formula	space group	theory	result
intermetallic Ba<sub>2</sub>Pt<sub>2</sub>Au	Immm	r2SCAN	average partial charge on barium by Bader partitioning 1.26 e; average partial charge on platinum by Bader partitioning -0.94 e; average partial charge on gold by Bader partitioning -0.64 e
α-Li<sub>4</sub>ZnP<sub>2</sub>O<sub>8</sub>	-	r2SCAN	average partial charge on lithium by Bader partitioning 0.90 e; average partial charge on zinc by Bader partitioning 1.38 e; average partial charge on phosphorus by Bader partitioning 3.87 e; average partial charge on oxygen by Bader partitioning -1.59 e